1. barium manganese oxide (Ba$_{2}$MnO$_{3}$) in P$\bar{3}$m1, no. 164: HLE17 magnetic moment per atom 0.83 μB/atom
2. ScKSnS4 in Imma: r²SCAN conduction-band effective mass 0.29 m_e
3. As$_{4}$SO$_{7}$ in P$\bar{1}$, no. 2: MACE-MPA-0+D3(BJ) (machine-learned potential) (remark: without LO-TO splitting) highest optical phonon frequency at Γ 920 cm⁻¹
4. bismuth selenide (Bi$_{2}$Se$_{3}$) in P31c, no. 159, +1% equibiaxial strain in (10$\bar{1}$0): HSE06 calculated minimum vertical band gap 1.394 eV; vs experimental value: unstrained Bi2Se3 (tetradymite type, R-3m): band gap 0.28 eV